Calculated properties

| Formula | Space group | System | Method | Result |
|---|---|---|---|---|
| InAlAsBi | Pmm2, no. 25 | (100)-plane biaxial strain: -2% | DFT (PBEsol) | longest distance from As to its first shell of neighbours 2.640 Å; strain normal to the (100) plane 1.573 % |
| Zn2As3I | C2/c, no. 15 | +1.5% uniaxial deformation along [010] | DFT (PBE) | longest distance from As to its first shell of neighbours 2.559 Å; mean transverse strain -0.399 % |